Simulation summary

When KZnAsSe3 (P21/m) is calculated with r²SCAN+rVV10, the n-type DOS effective mass is 0.62 m_e, the effective conduction band density of states (300 K) is 1.2e+19 cm⁻³, the E<sub>CB2</sub> − E<sub>CB1</sub> is 0.75 eV, the m<sub>h</sub>* is 0.77 m_e, the hole DOS effective mass is 2.4 m_e and the effective valence band density of states (300 K) is 9.2e+19 cm⁻³.
When ZrRhPdAl (I-4m2) is calculated with r²SCAN, the optical dielectric constant (real part, 633 nm) is 8.0 and the Im(ε) at 633 nm is 22.
We ran HSE06 on Ba<sub>4</sub>O<sub>5</sub>Pb (I4) and found that its calculated energy gap is 3.37 eV.
When Ca<sub>2</sub>Cu<sub>2</sub>O<sub>5</sub> (Pna2<sub>1</sub>) is calculated with r²SCAN, the K<sub>0</sub> is 70 GPa.
We ran r²SCAN+rVV10 on LaRbSe<sub>3</sub>Sn (P2<sub>1</sub>/m) and found that its energy above the convex hull is 49 meV/atom, its E<sub>coh</sub> is 4.27 eV per atom, its ρ is 4.59 g/cm3 and its formation energy with SOC is -1.500 eV per atom.
We ran r²SCAN on Pd<sub>8</sub>SnTe<sub>2</sub> (C2/m) and found that its L* is 81, its colour parameter a* is 1, its b* (CIELAB color) is 5 and its colour coordinate C* (CIELAB) is 5.
When CePbSe<sub>4</sub>Tl<sub>2</sub> (P2/m) is calculated with r²SCAN+rVV10, the electric field gradient V<sub>zz</sub> at Pb is 4.81 ×10²¹ V/m² and the η of the EFG at Pb is 0.14.
When MnRb<sub>2</sub>SnTe<sub>4</sub> (Fddd) is calculated with r²SCAN+rVV10, the mean Rb Bader volume is 31.8 Å3, the mean Mn Bader volume is 17.2 Å3, the mean Sn Bader volume is 24.9 Å3 and the mean Te Bader volume is 51.3 Å3.
We ran r²SCAN+rVV10 on silicon monoselenide (SiSe) (Imma) and found that its minimum Si–Se interatomic distance is 2.30 Å.
When copper diselenite (CuSe<sub>2</sub>O<sub>5</sub>) (Pbcn) is calculated with r²SCAN, the hole effective mass along the b axis is 4.6 m_e, the hole effective mass along the a axis is 11 m_e and the effective mass of holes in the c direction is 28 m_e.
We ran r²SCAN on MnRh3In2 (P-3m1) and found that its average Bader charge of Mn is 0.85 e, its average Bader charge of Rh is -0.72 e and its average Bader charge of In is 0.66 e.
When BaO<sub>6</sub>Sr<sub>2</sub>Tc (Pc) is calculated with HSE06, the calculated energy gap is 1.15 eV.
We ran r²SCAN on Al<sub>3</sub>In<sub>4</sub>MgSr<sub>2</sub> (P-4m2) and found that its Mg quadrupolar coupling constant C<sub>Q</sub> (absolute value) is 5.12 MHz and its highest ν<sub>NQR</sub>(Mg) is 1.54 MHz.
When BrCl<sub>2</sub>Fr (R-3m) is calculated with r²SCAN+rVV10, the n-type DOS effective mass is 4.0 m_e, the effective conduction band density of states (300 K) is 2e+20 cm⁻³, the E<sub>CB2</sub> − E<sub>CB1</sub> is 3.50 eV, the m<sub>h</sub>* is 2.7 m_e, the hole DOS effective mass is 6.4 m_e and the effective valence band density of states (300 K) is 4e+20 cm⁻³.
We ran r²SCAN+U+rVV10 on RbNiCoCl6 (P312) and found that its electron mass m* in the basal (ab) plane is 18 m_e and its electron effective mass along the c axis is 22 m_e.
When C<sub>3</sub>H<sub>5</sub>ClCu<sub>2</sub>N<sub>4</sub>S (C2/c) is calculated with r²SCAN+rVV10, the B/G ratio is 2.29, the longitudinal wave velocity is 4.30 km s⁻¹, the v<sub>t</sub> is 2.26 km s⁻¹, the v<sub>m</sub> is 2.53 km s⁻¹, the characteristic Debye temperature Θ is 330 K and the minimum lattice contribution to the thermal conductivity is 0.94 W/(m K).